{"compound": "amorphous Ga-Zn oxide (Ga:Zn = 1:5)", "system": "O atom (bonded to 1 Ga and 2 Zn at 1.87 to 1.95 Å), defect-free, quenched sample 7", "method": "HSE06 on r2SCAN geometries", "remark": "such values missed their lab check; a learned potential made the glass", "C_Q(¹⁷O) [MHz]": 4.80}
{"compound": "amorphous In-Ga-Zn oxide (In:Ga:Zn = 2:3:1)", "system": "O atom (bonded to 2 In and 1 Ga; 3.26 Å from the defect) at an O vacancy (charge 0; the missing O was bonded to 3 In and 1 Ga; nearest metals In at 1.7 Å, In at 2.3 Å, Ga at 2.5 Å, Ga at 2.8 Å and In at 2.8 Å)", "method": "r²SCAN", "remark": "such values missed their lab check; a learned potential made the glass", "C_Q(¹⁷O) [MHz]": 5.12, "asymmetry parameter η of the electric field gradient tensor": 0.44}
{"compound": "amorphous In-Ga-Zn oxide (In:Ga:Zn = 3:2:1)", "system": "O atom (bonded to 2 In, 1 Ga and 1 Zn; 3.24 Å from the defect) at an O vacancy (charge 0; the missing O was bonded to 1 In, 1 Ga and 1 Zn; nearest metals Zn at 2.1 Å, In at 2.3 Å, Ga at 2.5 Å, Ga at 2.6 Å and Zn at 3.2 Å)", "method": "r²SCAN", "remark": "such values missed their lab check; a learned potential made the glass", "C_Q(¹⁷O) [MHz]": 2.68, "asymmetry parameter η of the electric field gradient tensor": 0.09}
{"compound": "a-Ga-Zn-O (cation ratio Ga:Zn = 1:1)", "system": "O atom (bonded to 2 Ga and 1 Zn at 1.83 to 2.00 Å), defect-free, quenched sample 7", "method": "r²SCAN", "remark": "such values missed their lab check; a learned potential made the glass; the sign means little, as η is near 1", "C_Q(¹⁷O) [MHz]": 4.12, "asymmetry parameter η of the electric field gradient tensor": 0.96}
{"compound": "a-In-Ga-O (cation ratio In:Ga = 2:1)", "system": "O atom (bonded to 3 In and 1 Ga; 2.56 Å from the defect) at an O vacancy (charge 0; the missing O was bonded to 2 In and 1 Ga; nearest metals Ga at 1.7 Å, In at 1.9 Å, In at 2.4 Å, In at 3.0 Å and Ga at 3.1 Å)", "method": "HSE06 on r2SCAN geometries", "remark": "such values missed their lab check; a learned potential made the glass", "C_Q(¹⁷O) [MHz]": 1.81}
{"compound": "a-In-Ga-O (cation ratio In:Ga = 1:1)", "system": "O atom (bonded to 2 In and 1 Ga; 2.58 Å from the defect) at an O vacancy with one H 2.1 Å away (charge -1; as H on metal; the missing O was bonded to 1 In and 2 Ga; the metals nearest to the vacant site are Ga at 1.4 Å, In at 1.7 Å, Ga at 2.5 Å, Ga at 3.4 Å and Ga at 3.4 Å)", "method": "HSE06 on r2SCAN geometries", "remark": "such values missed their lab check; a learned potential made the glass; the structure isn't a minimum in HSE06; metals trap two of the electrons, and in HSE06 such forms are almost never as stable as charge +1", "C_Q(¹⁷O) [MHz]": 4.69}
{"compound": "a-In-Zn-O (cation ratio In:Zn = 2:1)", "system": "O atom (bonded to 3 In and 1 Zn at 2.10 to 2.19 Å), defect-free, quenched sample 3", "method": "r²SCAN", "remark": "such values missed their lab check; a learned potential made the glass", "C_Q(¹⁷O) [MHz]": 3.39, "asymmetry parameter η of the electric field gradient tensor": 0.42}
{"compound": "a-Ga-Zn-O (cation ratio Ga:Zn = 5:1)", "system": "O atom (bonded to 3 Ga at 1.88 to 1.89 Å) (the higher in coupling of 2 such), defect-free, quenched sample 6", "method": "r²SCAN", "remark": "such values missed their lab check; a learned potential made the glass", "C_Q(¹⁷O) [MHz]": 5.83, "asymmetry parameter η of the electric field gradient tensor": 0.44}
{"compound": "amorphous mixed oxide of indium, gallium and zinc in the atomic proportions 2:1:3", "system": "O atom (bonded to 1 In and 3 Zn; 3.44 Å from the defect) at an O vacancy (charge 0; the missing O was bonded to 3 In and 1 Zn; nearest metals In at 1.9 Å, Zn at 2.3 Å, In at 2.4 Å, In at 2.5 Å and Zn at 2.8 Å)", "method": "LAK on r2SCAN geometries", "remark": "such values missed their lab check; a learned potential made the glass; it may ionize in a larger cell", "C_Q(¹⁷O) [MHz]": 2.51}
{"compound": "amorphous In-Ga oxide (In:Ga = 1:2)", "system": "O atom (neighbours Ga at 1.86 Å (which has 4 O), Ga at 1.89 Å (5 O), In at 2.13 Å (4 O); 3.47 Å from the defect) at interstitial H (charge -1; as H on metal; nearest metals Ga at 1.6 Å, In at 1.9 Å, Ga at 2.9 Å, Ga at 3.3 Å and In at 3.6 Å)", "method": "r²SCAN", "remark": "such values missed their lab check; a learned potential made the glass; usually not the lowest form at this charge", "C_Q(¹⁷O) [MHz]": 6.35, "asymmetry parameter η of the electric field gradient tensor": 0.14}
{"compound": "melt-quenched amorphous InGaZnO4 (quench rate 270 K/ps)", "system": "O atom (bonded to 4 Zn; 3.09 Å from the defect) at an O vacancy with one H 4.0 Å away (charge +1; as H on metal; the missing O was bonded to 1 In and 2 Zn; the metals nearest to the vacant site are Zn at 1.8 Å, In at 2.2 Å, Zn at 2.3 Å, In at 2.8 Å and Ga at 3.1 Å)", "method": "LAK on r2SCAN geometries", "remark": "such values missed their lab check; a learned potential made the glass; includes a lasting rearrangement of the glass", "C_Q(¹⁷O) [MHz]": 3.77}
{"compound": "amorphous mixed oxide of indium, gallium and zinc in the atomic proportions 2:1:2", "system": "O atom (bonded to 2 In and 1 Zn; 3.12 Å from the defect) at an O vacancy with one H 3.5 Å away (charge -1; as H on metal; the missing O was bonded to 1 In, 1 Ga and 1 Zn; the metals nearest to the vacant site are Zn at 1.7 Å, In at 1.9 Å, In at 2.4 Å, Zn at 3.3 Å and In at 3.4 Å)", "method": "r²SCAN", "remark": "such values missed their lab check; a learned potential made the glass; it may ionize in a larger cell; metals trap two of the electrons, and in HSE06 such forms are almost never as stable as charge +1", "C_Q(¹⁷O) [MHz]": 3.04, "asymmetry parameter η of the electric field gradient tensor": 0.54}
{"compound": "amorphous mixed oxide of indium, gallium and zinc in the atomic proportions 1:2:1", "system": "O atom (bonded to 2 In and 1 Ga; 2.83 Å from the defect) at an O vacancy holding one H (charge +1; as H on metal; the missing O was bonded to 1 In and 2 Ga; nearest metals Ga at 1.8 Å, Ga at 2.2 Å, In at 3.3 Å, In at 3.4 Å and Ga at 3.5 Å)", "method": "HSE06 on r2SCAN geometries", "remark": "such values missed their lab check; a learned potential made the glass", "C_Q(¹⁷O) [MHz]": 6.16}
{"compound": "a-In-Ga-O (cation ratio In:Ga = 3:1)", "system": "O atom (bonded to 2 In and 1 Ga at 1.82 to 2.14 Å), defect-free, quenched sample 8", "method": "r²SCAN", "remark": "such values missed their lab check; a learned potential made the glass", "C_Q(¹⁷O) [MHz]": 5.69, "asymmetry parameter η of the electric field gradient tensor": 0.53}
{"compound": "amorphous mixed oxide of indium, gallium and zinc in the atomic proportions 1:4:1", "system": "O atom (bonded to 2 In, 1 Ga and 1 Zn at 1.85 to 2.34 Å), defect-free, quenched sample 5", "method": "r²SCAN", "remark": "such values missed their lab check; a learned potential made the glass", "C_Q(¹⁷O) [MHz]": 3.62, "asymmetry parameter η of the electric field gradient tensor": 0.89}
{"compound": "a-In-Zn-O (cation ratio In:Zn = 1:3)", "system": "O atom (bonded to 1 In and 3 Zn; 3.87 Å from the defect) at two interstitial H from a split H2 (charge 0; as one H on metal and a hydroxyl; the metals nearest to either H are Zn at 1.6 Å, Zn at 1.7 Å, Zn at 2.5 Å, Zn at 2.5 Å and In at 2.7 Å)", "method": "HSE06 on r2SCAN geometries", "remark": "such values missed their lab check; a learned potential made the glass; includes a lasting rearrangement of the glass", "C_Q(¹⁷O) [MHz]": -1.45}